Within rev-vdW-DF2, SiF4 adsorbed on the Ir(211) surface is found to have a longest F-Si bond length within the adsorbate of 1.58 Å.
Within rev-vdW-DF2, SiF2I2 adsorbed on Si-terminated tetragonal MoSi2(112) is found to have a longest F-Si bond length within the adsorbate of 1.60 Å and a longest Si-I bond length within the adsorbate of 2.44 Å.